Calculated properties

Within HSE06, the (10-10) surface of Sr2RuGa3 (P63/mmc) (9.9 Å film) is found to have an electronic density of states near the Fermi level (within about 0.2 eV) of 0.446 states/eV per atom.